First-principles data

With r2SCAN with HSE06 band edges, we obtain for a ScRh contact to CdS(0001) (remark: this method failed its lab check) a Schottky barrier Φ_n of -0.12 eV and a Schottky barrier Φ_p of 2.29 eV.